Ge-substituted GaSb (F-43m, Ga-site dopant fraction 6.25%, dopant concentration 1.1×10²¹ cm⁻³), periodic array of neutral dopants, at the undoped r2SCAN+rVV10 lattice | r2SCAN (remark: not checked against measurements) | change in Fermi level penetration into the conduction band caused by the spin–orbit interaction (undoped host, rigid-band model, matched electron concentration) -0.006 eV
GaAs (space group F-43m), Mn on Ga's site at the Ga core of the Lomer edge dislocation, Burgers vector 1/2⟨110⟩, line along ⟨110⟩, glide plane (001), core structure: 5/7 ring, one defect per 16.0 Å of line | dielectric-dependent r2SCAN hybrid on r2SCAN geometries (remark: the same calculation in r2SCAN missed its lab check in Si; may be much too strong, as the cell's other dislocations add to the shear; includes the potential of a charged line, which depends on the cell; the crystal between the cell's cores is strongly sheared) | segregation energy to the dislocation for charge state -1, sign chosen so that positive means attraction 0.30 eV
gaseous AcOH, name: acetic acid | binary-encounter-Bethe (BEB) theory on G0W0 levels//ωB97X-D3(BJ) (remark: not checked against measurements) | electron energy at the peak of the ionisation cross section 89 eV
thermal ALD of Cu on Cu(111) from [Cu(iPr-amd)]2, then HI, then H2, doses: 10 Pa for 2 s then 100 Pa for 10 s then 100 Pa for 10 s, with 5 s purges, iPr-amd: N,N'-diisopropylacetamidinate | a mean-field microkinetic model on rev-vdW-DF2 (worse than guessing on published processes) (remark: this model missed its lab check; the precursor already loosens a ligand as it lands; the model has no sink for the precursor's carbon, so any that stays limits growth; rests on which adsorbates are assumed to crowd each other; near this end, growth that counts as self-limited may still rise with the dose) | low-temperature edge of the ALD window for temperatures scanned from 50 to 400 °C 75 °C